Simulation summary

r2SCAN gives trigonal hafnium manganese carbide (HfMn<sub>2</sub>C<sub>2</sub>) (space group P-3m1) a volume of 10.7 Å³/atom. In the lab, HfOs (Pm-3m) shows a formation enthalpy of -93.4 kJ/mol. r2SCAN+rVV10 gives B2 HfOs a formation energy of -0.77 eV/atom.